DFT results

| formula | space group | system | measured | functional | remark | result |
|---|---|---|---|---|---|---|
| Ba2IrNbO6 | Fm-3m, No. 225 | - | - | BLYP | doubtful | m_h* (harmonic average over directions) 1.902 m_e |
| 4H-ZnS | P63mc | +1.8% shear strain between [0001] and [1-100] | unstrained ZnS (phase not stated): hole mass = 0.57 m_e (average weighted mass) | vdW-DF2 | - | m_h* (harmonic average over directions) 0.381 m_e; elastic strain energy 0.571 meV per atom; stress in shear 0.462 GPa |
| B4In3O12Y | R32, No. 155 | pressure: 16 GPa | - | r2SCAN meta-GGA | doubtful | m_h* (harmonic average over directions) 2.290 m_e |
| Bi2Sb2SeTe5 | Cm, No. 8 | - | - | r2SCAN meta-GGA | - | m_h* (harmonic average over directions) 0.169 m_e |